Ga4In4As3PSb4 (space group P3m1) by DFT-PBE -> enthalpy of mixing ΔH_mix from the P3m1 end members GaInAsSb and GaInPSb 0.231 meV atom⁻¹